Calculated properties

According to HSE06 on r2SCAN geometries, an O atom (neighbours Zn at 1.98 Å (which has 3 O), Zn at 2.06 Å (4 O), In at 2.16 Å (5 O), Zn at 2.21 Å (4 O); 1.69 Å from the defect) at an O vacancy (charge +1; the missing O was bonded to 1 In and 3 Zn; nearest metals Zn at 1.6 Å, In at 2.1 Å, Zn at 2.1 Å, Zn at 2.5 Å and Zn at 3.1 Å) in amorphous indium zinc oxide with an atomic In:Zn ratio of 1:3 (remark: not checked against measurements; a learned potential made the glass; it may ionize in a larger cell; this form is never the stable one in HSE06) has an A_iso(¹⁷O) of -75.4 MHz, a principal value of A(¹⁷O) with the smallest magnitude of -65.2 MHz, a principal ¹⁷O hyperfine coupling constant of intermediate magnitude of -65.7 MHz and an oxygen-17 principal hyperfine parameter A of largest magnitude of -95.3 MHz.

At the HSE06 on r2SCAN geometries level, an O atom (neighbours Zn at 1.98 Å (which has 4 O), Ga at 2.13 Å (4 O), In at 2.17 Å (5 O), In at 2.25 Å (5 O); 2.69 Å from the defect) at an O vacancy (charge +1; the missing O was bonded to 2 Ga and 1 Zn; nearest metals Ga at 1.8 Å, Zn at 2.1 Å, Ga at 2.5 Å, In at 3.4 Å and In at 3.7 Å) in amorphous InGaZnO4 of low density (5.24 g/cm³) (remark: not checked against measurements; a learned potential made the glass; this form is never the stable one in HSE06) shows an A_iso(¹⁷O) of -70.6 MHz, a principal value of A(¹⁷O) with the smallest magnitude of -59.9 MHz, a principal ¹⁷O hyperfine coupling constant of intermediate magnitude of -60.3 MHz and an oxygen-17 principal hyperfine parameter A of largest magnitude of -91.7 MHz.

According to HSE06 on r2SCAN geometries, an O atom (neighbours Ga at 1.88 Å (which has 4 O), In at 2.15 Å (3 O), In at 2.24 Å (5 O), In at 2.52 Å (6 O); 3.09 Å from the defect) at an O vacancy (charge +1; the missing O was bonded to 2 In and 1 Zn; nearest metals In at 1.5 Å, In at 2.5 Å, Zn at 2.7 Å, Ga at 3.2 Å and In at 3.5 Å) in amorphous In-Ga-Zn oxide (In:Ga:Zn = 3:1:1) (remark: not checked against measurements; a learned potential made the glass; this form is never the stable one in HSE06) has an A_iso(¹⁷O) of -50.7 MHz, a principal value of A(¹⁷O) with the smallest magnitude of -38.9 MHz, a principal ¹⁷O hyperfine coupling constant of intermediate magnitude of -39.1 MHz and an oxygen-17 principal hyperfine parameter A of largest magnitude of -74.2 MHz.

According to LAK on r2SCAN geometries, an O atom (neighbours Ga at 1.83 Å (which has 4 O), Ga at 1.87 Å (5 O), Ga at 2.21 Å (5 O); 2.31 Å from the defect) at interstitial H (charge 0; as unbonded H; nearest metals Ga at 2.4 Å, Ga at 2.4 Å, Ga at 2.5 Å, Ga at 2.7 Å and Ga at 3.0 Å) in Ga₂O₃ with an amorphous structure (remark: a learned potential made the glass; this form is never the stable one in HSE06) has an A_iso(¹⁷O) of -36.0 MHz, a principal value of A(¹⁷O) with the smallest magnitude of -23.7 MHz, a principal ¹⁷O hyperfine coupling constant of intermediate magnitude of -24.3 MHz and an oxygen-17 principal hyperfine parameter A of largest magnitude of -60.0 MHz.

At the LAK on r2SCAN geometries level, an O atom (neighbours Ga at 1.93 Å (which has 4 O), Ga at 1.96 Å (3 O), Zn at 2.20 Å (5 O), In at 2.29 Å (6 O); 2.67 Å from the defect) at an O vacancy (charge +1; the missing O was bonded to 1 In, 1 Ga and 1 Zn; nearest metals Ga at 1.9 Å, Zn at 2.0 Å, In at 2.9 Å, Ga at 3.1 Å and Ga at 3.2 Å) in amorphous In-Ga-Zn-O (In:Ga:Zn = 1:2:1) (remark: not checked against measurements; a learned potential made the glass; this form is never the stable one in HSE06) shows an A_iso(¹⁷O) of -53.2 MHz, a principal value of A(¹⁷O) with the smallest magnitude of -40.7 MHz, a principal ¹⁷O hyperfine coupling constant of intermediate magnitude of -40.9 MHz and an oxygen-17 principal hyperfine parameter A of largest magnitude of -78.1 MHz.

According to HSE06 on r2SCAN geometries, an O atom (neighbours Zn at 1.96 Å (which has 4 O), Zn at 1.98 Å (4 O), Zn at 1.99 Å (4 O), In at 2.21 Å (4 O); 3.1 Å from the defect) at an O vacancy (charge +1; the missing O was bonded to 1 In and 3 Zn; nearest metals Zn at 2.0 Å, In at 2.0 Å, Zn at 2.3 Å, Zn at 2.4 Å and Zn at 3.6 Å) in amorphous indium zinc oxide with an atomic In:Zn ratio of 1:5 (remark: not checked against measurements; a learned potential made the glass; this form is never the stable one in HSE06) has an A_iso(¹⁷O) of -33.8 MHz, a principal value of A(¹⁷O) with the smallest magnitude of -24.7 MHz, a principal ¹⁷O hyperfine coupling constant of intermediate magnitude of -24.7 MHz and an oxygen-17 principal hyperfine parameter A of largest magnitude of -52.1 MHz.

At the LAK on r2SCAN geometries level, an O atom (neighbours In at 2.13 Å (which has 6 O), In at 2.13 Å (4 O), In at 2.14 Å (6 O), In at 2.31 Å (6 O); 3.58 Å from the defect) at an O vacancy (charge +1; the missing O was bonded to 4 In; nearest metals In at 2.0 Å, In at 2.3 Å, In at 2.4 Å, In at 2.8 Å and Zn at 3.7 Å) in amorphous indium zinc oxide with an atomic In:Zn ratio of 2:1 (remark: not checked against measurements; a learned potential made the glass; the structure isn't a minimum in HSE06; it may ionize in a larger cell; this form is never the stable one in HSE06) shows an A_iso(¹⁷O) of -40.4 MHz, a principal value of A(¹⁷O) with the smallest magnitude of -33.7 MHz, a principal ¹⁷O hyperfine coupling constant of intermediate magnitude of -34.0 MHz and an oxygen-17 principal hyperfine parameter A of largest magnitude of -53.4 MHz.

At the r2SCAN level, an O atom (neighbours Ga at 1.89 Å (which has 4 O), Zn at 2.01 Å (5 O), Zn at 2.12 Å (5 O), In at 2.27 Å (6 O); 2.49 Å from the defect) at interstitial H (charge 0; as H on metal; nearest metals Zn at 1.7 Å, Zn at 2.3 Å, In at 2.7 Å, Ga at 2.7 Å and Zn at 3.0 Å) in amorphous In-Ga-Zn oxide (In:Ga:Zn = 1:1:2) (remark: a learned potential made the glass; this form is never the stable one in HSE06) shows an A_iso(¹⁷O) of -29.5 MHz, a principal value of A(¹⁷O) with the smallest magnitude of -15.7 MHz, a principal ¹⁷O hyperfine coupling constant of intermediate magnitude of -15.9 MHz and an oxygen-17 principal hyperfine parameter A of largest magnitude of -56.8 MHz.

At the r2SCAN level, an O atom (neighbours Ga at 1.86 Å (which has 3 O), Zn at 1.89 Å (4 O), In at 2.11 Å (5 O); 2.93 Å from the defect) at an O vacancy (charge +1; the missing O was bonded to 1 Ga and 3 Zn; nearest metals Ga at 1.7 Å, Zn at 2.1 Å, Zn at 2.4 Å, Zn at 2.7 Å and Zn at 3.3 Å) in amorphous In-Ga-Zn-O (In:Ga:Zn = 1:3:6) (remark: not checked against measurements; a learned potential made the glass; this form is never the stable one in HSE06) shows an A_iso(¹⁷O) of -68.5 MHz, a principal value of A(¹⁷O) with the smallest magnitude of -61.0 MHz, a principal ¹⁷O hyperfine coupling constant of intermediate magnitude of -61.6 MHz and an oxygen-17 principal hyperfine parameter A of largest magnitude of -82.9 MHz.

At the LAK on r2SCAN geometries level, an O atom (neighbours Ga at 1.86 Å (which has 5 O), Ga at 1.94 Å (5 O), Zn at 1.99 Å (5 O), Zn at 2.16 Å (5 O); 2.51 Å from the defect) at interstitial H (charge 0; as H on metal; nearest metals Zn at 1.7 Å, Zn at 2.4 Å, Ga at 2.6 Å, Zn at 2.9 Å and Ga at 3.0 Å) in amorphous gallium zinc oxide with an atomic Ga:Zn ratio of 1:1 (remark: a learned potential made the glass; this form is never the stable one in HSE06) shows an A_iso(¹⁷O) of -40.1 MHz, a principal value of A(¹⁷O) with the smallest magnitude of -23.8 MHz, a principal ¹⁷O hyperfine coupling constant of intermediate magnitude of -24.1 MHz and an oxygen-17 principal hyperfine parameter A of largest magnitude of -72.5 MHz.

According to HSE06 on r2SCAN geometries, an O atom (neighbours Zn at 2.10 Å (which has 5 O), In at 2.10 Å (5 O), In at 2.20 Å (5 O), In at 2.27 Å (6 O); 2.49 Å from the defect) at interstitial H (charge 0; as H on metal; nearest metals Zn at 1.8 Å, In at 2.4 Å, Ga at 2.7 Å, In at 3.0 Å and Ga at 3.1 Å) in amorphous In-Ga-Zn oxide (In:Ga:Zn = 10:1:1) (remark: a learned potential made the glass; this form is never the stable one in HSE06) has an A_iso(¹⁷O) of -14.8 MHz, a principal value of A(¹⁷O) with the smallest magnitude of -3.1 MHz, a principal ¹⁷O hyperfine coupling constant of intermediate magnitude of -3.2 MHz and an oxygen-17 principal hyperfine parameter A of largest magnitude of -38.0 MHz.

At the LAK on r2SCAN geometries level, an O atom (neighbours In at 2.11 Å (which has 4 O), In at 2.11 Å (5 O), In at 2.24 Å (5 O); 2.19 Å from the defect) at an O vacancy holding one H (charge 0; as H on metal; the missing O was bonded to 2 In, 1 Ga and 1 Zn; nearest metals Zn at 1.9 Å, In at 1.9 Å, Zn at 2.7 Å, In at 2.7 Å and In at 3.5 Å) in amorphous In-Ga-Zn-O (In:Ga:Zn = 4:1:1) (remark: not checked against measurements; a learned potential made the glass; it may ionize in a larger cell; this form is never the stable one in HSE06) shows an A_iso(¹⁷O) of -60.0 MHz, a principal value of A(¹⁷O) with the smallest magnitude of -42.8 MHz, a principal ¹⁷O hyperfine coupling constant of intermediate magnitude of -43.4 MHz and an oxygen-17 principal hyperfine parameter A of largest magnitude of -93.9 MHz.

At the r2SCAN level, an O atom (neighbours Ga at 1.89 Å (which has 4 O), Ga at 1.94 Å (3 O), In at 2.23 Å (5 O), In at 2.24 Å (6 O); 2.74 Å from the defect) at an O vacancy (charge +1; the missing O was bonded to 3 Ga; nearest metals Ga at 1.8 Å, Ga at 2.3 Å, Ga at 2.7 Å, Ga at 2.9 Å and Ga at 3.0 Å) in amorphous indium gallium oxide with an atomic In:Ga ratio of 1:2 (remark: not checked against measurements; a learned potential made the glass; it may ionize in a larger cell; this form is never the stable one in HSE06) shows an A_iso(¹⁷O) of -69.6 MHz, a principal value of A(¹⁷O) with the smallest magnitude of -62.0 MHz, a principal ¹⁷O hyperfine coupling constant of intermediate magnitude of -62.2 MHz and an oxygen-17 principal hyperfine parameter A of largest magnitude of -84.6 MHz.

According to r2SCAN, an O atom (neighbours Zn at 2.00 Å (which has 4 O), Zn at 2.05 Å (4 O), In at 2.14 Å (5 O), In at 2.29 Å (4 O); 2.5 Å from the defect) at an O vacancy (charge +1; the missing O was bonded to 3 In and 1 Ga; nearest metals In at 2.0 Å, In at 2.2 Å, In at 2.3 Å, Ga at 2.9 Å and Zn at 3.2 Å) in amorphous In-Ga-Zn-O (In:Ga:Zn = 3:1:2) (remark: not checked against measurements; a learned potential made the glass; this form is never the stable one in HSE06) has an A_iso(¹⁷O) of -81.0 MHz, a principal value of A(¹⁷O) with the smallest magnitude of -64.0 MHz, a principal ¹⁷O hyperfine coupling constant of intermediate magnitude of -64.0 MHz and an oxygen-17 principal hyperfine parameter A of largest magnitude of -115 MHz.

According to LAK on r2SCAN geometries, an O atom (neighbours Zn at 1.93 Å (which has 3 O), Zn at 1.95 Å (4 O), Zn at 2.00 Å (4 O), Zn at 2.14 Å (5 O); 3.65 Å from the defect) at an O vacancy (charge +1; the missing O was bonded to 5 Zn; nearest metals Zn at 2.2 Å, Zn at 2.2 Å, Zn at 2.3 Å, Zn at 2.4 Å and Zn at 2.7 Å) in amorphous gallium zinc oxide with an atomic Ga:Zn ratio of 1:5 (remark: not checked against measurements; a learned potential made the glass; it may ionize in a larger cell; this form is never the stable one in HSE06) has an A_iso(¹⁷O) of -39.3 MHz, a principal value of A(¹⁷O) with the smallest magnitude of -31.2 MHz, a principal ¹⁷O hyperfine coupling constant of intermediate magnitude of -31.4 MHz and an oxygen-17 principal hyperfine parameter A of largest magnitude of -55.2 MHz.

At the r2SCAN level, an O atom (neighbours Ga at 1.89 Å (which has 5 O), Ga at 1.92 Å (3 O), Zn at 1.96 Å (4 O), Zn at 2.25 Å (5 O); 3.26 Å from the defect) at an O vacancy holding one H (charge 0; as H on metal; the missing O was bonded to 2 Ga and 1 Zn; nearest metals Ga at 1.7 Å, Ga at 1.8 Å, Zn at 2.0 Å, Ga at 3.5 Å and Zn at 3.6 Å) in amorphous In-Ga-Zn-O (In:Ga:Zn = 1:3:2) (remark: not checked against measurements; a learned potential made the glass; this form is never the stable one in HSE06) shows an A_iso(¹⁷O) of -38.8 MHz, a principal value of A(¹⁷O) with the smallest magnitude of -29.6 MHz, a principal ¹⁷O hyperfine coupling constant of intermediate magnitude of -29.7 MHz and an oxygen-17 principal hyperfine parameter A of largest magnitude of -57.3 MHz.

According to r2SCAN, an O atom (neighbours Ga at 1.84 Å (which has 4 O), In at 2.15 Å (6 O), In at 2.22 Å (4 O); 5.13 Å from the defect) at an O vacancy (charge +1; the missing O was bonded to 1 In, 1 Ga and 1 Zn; nearest metals Zn at 2.1 Å, In at 2.4 Å, Ga at 2.4 Å, Ga at 2.6 Å and Zn at 3.2 Å) in amorphous In-Ga-Zn-O (In:Ga:Zn = 3:2:1) (remark: not checked against measurements; a learned potential made the glass; this form is never the stable one in HSE06) has an A_iso(¹⁷O) of -40.6 MHz, a principal value of A(¹⁷O) with the smallest magnitude of -25.9 MHz, a principal ¹⁷O hyperfine coupling constant of intermediate magnitude of -26.0 MHz and an oxygen-17 principal hyperfine parameter A of largest magnitude of -70.1 MHz.

At the LAK on r2SCAN geometries level, an O atom (neighbours Ga at 1.83 Å (which has 3 O), Ga at 1.85 Å (4 O), Zn at 1.92 Å (4 O); 2.79 Å from the defect) at an O vacancy (charge +1; the missing O was bonded to 1 Ga and 3 Zn; nearest metals Ga at 1.6 Å, Zn at 2.0 Å, Zn at 2.2 Å, Zn at 2.3 Å and Zn at 3.2 Å) in amorphous Ga-Zn oxide (Ga:Zn = 1:2) (remark: not checked against measurements; a learned potential made the glass; this form is never the stable one in HSE06) shows an A_iso(¹⁷O) of -65.2 MHz, a principal value of A(¹⁷O) with the smallest magnitude of -57.2 MHz, a principal ¹⁷O hyperfine coupling constant of intermediate magnitude of -57.3 MHz and an oxygen-17 principal hyperfine parameter A of largest magnitude of -81.1 MHz.

At the HSE06 on r2SCAN geometries level, an O atom (neighbours Ga at 1.89 Å (which has 5 O), Ga at 2.04 Å (6 O), Ga at 2.08 Å (5 O), In at 2.09 Å (5 O); 2.72 Å from the defect) at an O vacancy (charge +1; the missing O was bonded to 2 In and 2 Ga; nearest metals Ga at 2.1 Å, In at 2.2 Å, In at 2.2 Å, Ga at 2.6 Å and Ga at 3.1 Å) in amorphous In-Ga oxide (In:Ga = 1:5) (remark: not checked against measurements; a learned potential made the glass; this form is never the stable one in HSE06) shows an A_iso(¹⁷O) of -57.2 MHz, a principal value of A(¹⁷O) with the smallest magnitude of -46.1 MHz, a principal ¹⁷O hyperfine coupling constant of intermediate magnitude of -46.7 MHz and an oxygen-17 principal hyperfine parameter A of largest magnitude of -79.0 MHz.

At the LAK on r2SCAN geometries level, an O atom (neighbours Ga at 1.90 Å (which has 3 O), In at 2.14 Å (5 O), In at 2.23 Å (6 O), In at 2.49 Å (6 O); 2.81 Å from the defect) at an O vacancy (charge +1; the missing O was bonded to 2 In and 1 Ga; nearest metals Ga at 2.0 Å, In at 2.3 Å, In at 2.4 Å, Ga at 2.9 Å and In at 3.5 Å) in amorphous In-Ga oxide (In:Ga = 3:1) (remark: not checked against measurements; a learned potential made the glass; it may ionize in a larger cell; this form is never the stable one in HSE06) shows an A_iso(¹⁷O) of -70.0 MHz, a principal value of A(¹⁷O) with the smallest magnitude of -63.2 MHz, a principal ¹⁷O hyperfine coupling constant of intermediate magnitude of -63.5 MHz and an oxygen-17 principal hyperfine parameter A of largest magnitude of -83.2 MHz.

At the HSE06 on r2SCAN geometries level, an O atom (neighbours Ga at 1.84 Å (which has 3 O), Ga at 1.88 Å (4 O), Zn at 1.97 Å (4 O); 2.86 Å from the defect) at an O vacancy holding one H (charge 0; as H on metal; the missing O was bonded to 3 Ga; nearest metals Ga at 1.7 Å, Ga at 1.9 Å, Ga at 2.2 Å, Zn at 3.1 Å and Ga at 3.1 Å) in amorphous Ga-Zn oxide (Ga:Zn = 2:1) (remark: not checked against measurements; a learned potential made the glass; this form is never the stable one in HSE06) shows an A_iso(¹⁷O) of -62.4 MHz, a principal value of A(¹⁷O) with the smallest magnitude of -48.6 MHz, a principal ¹⁷O hyperfine coupling constant of intermediate magnitude of -49.1 MHz and an oxygen-17 principal hyperfine parameter A of largest magnitude of -89.5 MHz.

According to r2SCAN, an O atom (neighbours Ga at 1.88 Å (which has 4 O), Zn at 2.08 Å (4 O), Ga at 2.10 Å (4 O), Ga at 2.15 Å (6 O); 2.76 Å from the defect) at an O vacancy (charge +1; the missing O was bonded to 3 Ga and 1 Zn; nearest metals Ga at 1.6 Å, Ga at 1.9 Å, Zn at 2.6 Å, Ga at 2.8 Å and Ga at 3.6 Å) in amorphous gallium zinc oxide with an atomic Ga:Zn ratio of 5:1 (remark: not checked against measurements; a learned potential made the glass; this form is never the stable one in HSE06) has an A_iso(¹⁷O) of -37.4 MHz, a principal value of A(¹⁷O) with the smallest magnitude of -27.5 MHz, a principal ¹⁷O hyperfine coupling constant of intermediate magnitude of -27.7 MHz and an oxygen-17 principal hyperfine parameter A of largest magnitude of -56.9 MHz.

At the LAK on r2SCAN geometries level, an O atom (neighbours In at 2.11 Å (which has 5 O), In at 2.14 Å (6 O), In at 2.15 Å (4 O), In at 2.17 Å (5 O); 2.64 Å from the defect) at an O vacancy (charge +1; the missing O was bonded to 4 In; nearest metals In at 2.0 Å, In at 2.4 Å, In at 2.6 Å, In at 2.6 Å and Zn at 3.3 Å) in amorphous In-Ga-Zn oxide (In:Ga:Zn = 5:1:3) (remark: not checked against measurements; a learned potential made the glass; it may ionize in a larger cell) shows an A_iso(¹⁷O) of -85.0 MHz, a principal value of A(¹⁷O) with the smallest magnitude of -75.0 MHz, a principal ¹⁷O hyperfine coupling constant of intermediate magnitude of -75.0 MHz and an oxygen-17 principal hyperfine parameter A of largest magnitude of -104 MHz.

At the HSE06 on r2SCAN geometries level, an O atom (neighbours In at 2.01 Å (which has 5 O), In at 2.05 Å (5 O), In at 2.25 Å (5 O); 2.59 Å from the defect) at an O vacancy (charge +1; the missing O was bonded to 3 In and 1 Ga; nearest metals Ga at 1.9 Å, In at 2.3 Å, In at 2.6 Å, In at 2.6 Å and Ga at 3.2 Å) in amorphous In-Ga-Zn-O (In:Ga:Zn = 1:4:1) (remark: not checked against measurements; a learned potential made the glass; this form is never the stable one in HSE06) shows an A_iso(¹⁷O) of -44.4 MHz, a principal value of A(¹⁷O) with the smallest magnitude of -32.3 MHz, a principal ¹⁷O hyperfine coupling constant of intermediate magnitude of -33.4 MHz and an oxygen-17 principal hyperfine parameter A of largest magnitude of -67.6 MHz.